crystal & symmetry & system & method & remark & largest host-atom relaxation distance [angstrom] \\
\hline
Sc3AlO & Pm-3m & neutral B interstitial, 40-atom cell & DFT (r2SCAN) & - & 0.054 \\
Fe$_{2}$Pd$_{7}$ & Fmmm & point defect H$_\text{i}$ (q = 0), 27 atoms/cell & DFT (PBEsol) & - & 0.054 \\
Al (aluminium) & - & point defect C$_\text{i}$ (q = 0), 27 atoms/cell & DFT (r2SCAN) & - & 0.054 \\
Zr$_{2}$TiGeO$_{8}$ & C222 & point defect Ti$_\text{i}$ (q = 0), 48 atoms/cell & DFT (r2SCAN) & - & 0.812 \\
Y$_{2}$PtN$_{2}$ & I4/mmm & point defect Pt$_\text{i}$ (q = 0), 25 atoms/cell & DFT (r2SCAN) & - & 0.661 \\
Ga5NAs4 & Imm2 & neutral Ga vacancy (next to 2 N), 30-atom cell & DFT (r2SCAN) & - & 0.553 \\
H$_{8}$CdCuO$_{4}$Cl$_{4}$ & P$\bar{1}$ & point defect Cd$_\text{i}$ (q = 0), 36 atoms/cell & DFT (PBEsol) & - & 3.931 \\
WMn2Pt9 & P4/mmm & neutral H interstitial, 24-atom cell & DFT (r2SCAN) & - & 0.092 \\
Y$_{5}$Co$_{2}$Cu & Fmmm & point defect Cu$_\text{Co}$ (q = 0), 32 atoms/cell & DFT (r2SCAN) & - & 0.119 \\
LaRhZn$_{11}$ & P$\bar{1}$ & point defect H$_\text{i}$ (q = 0), 26 atoms/cell & DFT (r2SCAN) & - & 0.126 \\
Ba$_{6}$PtS$_{5}$ & C2/m & point defect Ba$_\text{i}$ (q = 0), 36 atoms/cell & DFT (r2SCAN) & - & 0.487 \\
Sn$_{2}$Sb$_{2}$Te$_{5}$ & P$\bar{3}$m1 & point defect H$_\text{i}$ (q = 0), 36 atoms/cell & r2SCAN+rVV10 & - & 0.158 \\
In7GaAs7Sb & Cm & neutral Ga interstitial, 32-atom cell & DFT (r2SCAN) & - & 0.129 \\
MgCd$_{4}$SeTe$_{4}$ & Cm & point defect Mg$_\text{i}$ (q = 0), 30 atoms/cell & DFT (r2SCAN) & - & 2.796 \\
VNi$_{14}$Ge & P4/mmm & point defect O$_\text{i}$ (q = 0), 32 atoms/cell & DFT (r2SCAN) & - & 0.319 \\
BaLaAl2Ge2 & P-3m1 & neutral Al-on-Ge antisite, 54-atom cell & DFT (r2SCAN) & doubtful: the cells may differ in a second way, such as a distortion that only some of them made, so their differences needn't come from the stated change & 0.172 \\
Rb$_{2}$PtH$_{4}$ & P4$_{2}$/mnm & point defect V$_\text{Pt}$ (q = 0), 56 atoms/cell & DFT (r2SCAN) & - & 2.482 \\
Ca$_{3}$Pt$_{6}$PdB$_{2}$ & C2/m & point defect V$_\text{Pt}$ (q = 0) (12-fold site), 36 atoms/cell & DFT (r2SCAN) & - & 0.092 \\
Ca$_{2}$Ir$_{4}$Ga$_{3}$Sn & P$\bar{4}$m2 & point defect Ga$_\text{i}$ (q = 0), 30 atoms/cell & DFT (r2SCAN) & - & 0.577 \\
SrAu2Ga2 & P4/nmm & neutral C interstitial, 30-atom cell & DFT (r2SCAN) & - & 0.462 \\
Zn8SSe7 & R3m & neutral Zn interstitial, 48-atom cell & DFT (r2SCAN) & doubtful: the result may have an error that comes from the set-up or the analysis & 2.450 \\
ZrNb$_{2}$Al & P4/mmm & point defect Nb$_\text{i}$ (q = 0), 32 atoms/cell & DFT (r2SCAN) & - & 0.473 \\
Au$_{8}$AgIn$_{2}$ & Immm & point defect Ag$_\text{i}$ (q = 0), 33 atoms/cell & DFT (r2SCAN) & - & 0.196 \\
Mg5Zn3 & P63/mcm & neutral H interstitial, 32-atom cell & DFT (r2SCAN) & - & 0.065 \\
Zr$_{6}$CoSe$_{2}$ & P31m & point defect V$_\text{Zr}$ (q = 0) (14-fold site), 27 atoms/cell & DFT (r2SCAN) & - & 0.161 \\
Hf$_{6}$CN$_{2}$ & P$\bar{3}$1m & point defect H$_\text{i}$ (q = 0), 27 atoms/cell & DFT (r2SCAN) & - & 0.030 \\
HfCo$_{2}$Ga & P6$_{3}$/mmc & point defect Ga$_\text{i}$ (q = 0), 32 atoms/cell & DFT (r2SCAN) & doubtful & 2.347 \\
Zr$_{6}$AlTe$_{2}$ & P31m & point defect Al$_\text{i}$ (q = 0), 27 atoms/cell & DFT (r2SCAN) & - & 1.234 \\
ordered ZrBr$_{2.5}$Cl$_{0.5}$ & Amm2 & point defect Zr$_\text{i}$ (q = 0), 32 atoms/cell & r2SCAN+D3(BJ) & - & 0.494 \\
BaCoO3 & R-3m & neutral O interstitial, 30-atom cell & DFT (r2SCAN) & - & 0.723 \\
Ga2NAs & R3m & neutral Ga vacancy (4-fold site), 28-atom cell & DFT (r2SCAN) & - & 0.452 \\
CaSb$_{3}$ & C2/m & point defect O$_\text{i}$ (q = 0), 32 atoms/cell & DFT (r2SCAN) & doubtful: the cells may differ in a second way, such as a distortion that only some of them made, so their differences needn't come from the stated change & 0.627 \\